| compound | space group | theory | result | experimental value |
|---|---|---|---|---|
| TiNbMo | I4mm | r²SCAN | mass density 7.84 g cm⁻³; decomposition energy (negative if stable) 38 meV per atom; cohesive energy 5.64 eV atom⁻¹; DOS at EF 1.35 per eV per atom | - |
| rhombohedral Ta4In2O11 | R-3c | r²SCAN | mass density 8.75 g cm⁻³; decomposition energy (negative if stable) 50 meV per atom; cohesive energy 6.68 eV atom⁻¹ | - |
| rhombohedral Rh4As3Te5 | R3 | r²SCAN | mass density 8.53 g cm⁻³; decomposition energy (negative if stable) 36 meV per atom; cohesive energy 3.98 eV atom⁻¹; DOS at EF 0.44 per eV per atom | - |
| rhombohedral NaGeP | R3m | r²SCAN | mass density 3.20 g cm⁻³; decomposition energy (negative if stable) 24 meV per atom; cohesive energy 3.12 eV atom⁻¹ | - |
| tetragonal AgRbO | I4/mmm | r²SCAN | mass density 4.76 g cm⁻³; decomposition energy (negative if stable) -71 meV per atom; cohesive energy 3.01 eV atom⁻¹ | - |
| monoclinic AuCuCl4 | C2/c | r2SCAN+D4 | mass density 5.00 g cm⁻³ | - |
| rhombohedral Zn2Ca3As2H4 | R-3m | r²SCAN | mass density 3.60 g cm⁻³; decomposition energy (negative if stable) 78 meV per atom; cohesive energy 2.90 eV atom⁻¹ | - |
| orthorhombic ZnBaLi4 | Cmcm | r²SCAN | mass density 2.45 g cm⁻³; cohesive energy 1.66 eV atom⁻¹ | - |
| monoclinic LiRbSiO3 | Cc | r²SCAN | mass density 3.39 g cm⁻³; decomposition energy (negative if stable) 24 meV per atom; cohesive energy 5.18 eV atom⁻¹ | - |
| cubic RuScSb | F-43m | GGA-PBEsol | mass density 7.31 g cm⁻³; DOS at EF 1.33 per eV per atom | - |
| Sr2H2Te | P-3m1 | r²SCAN | mass density 3.98 g cm⁻³; decomposition energy (negative if stable) 78 meV per atom; cohesive energy 3.24 eV atom⁻¹ | - |
| Ca2MgCd | P4/mmm | r²SCAN | mass density 3.07 g cm⁻³; decomposition energy (negative if stable) 22 meV per atom; cohesive energy 1.96 eV atom⁻¹; DOS at EF 0.67 per eV per atom | - |
| orthorhombic AlPS4 (aluminium thiophosphate) | I222 | r2SCAN+rVV10 | mass density 2.11 g cm⁻³; cohesive energy 3.94 eV atom⁻¹ | - |
| rock-salt lead monotelluride | - | r2SCAN+rVV10 | mass density 8.13 g cm⁻³; decomposition energy (negative if stable) -282 meV per atom; cohesive energy 3.29 eV atom⁻¹ | density 8.2 g/cm³ (altaite), cohesive energy 465 kJ/mol (heats of formation) |
| Na3SrNiGe | P21/m | r²SCAN | mass density 2.64 g cm⁻³; decomposition energy (negative if stable) 65 meV per atom; cohesive energy 2.47 eV atom⁻¹; DOS at EF 0.52 per eV per atom | - |
| hexagonal Sn3Zr6HfB8 | P-6m2 | GGA-PBEsol | mass density 7.75 g cm⁻³; DOS at EF 0.20 per eV per atom | - |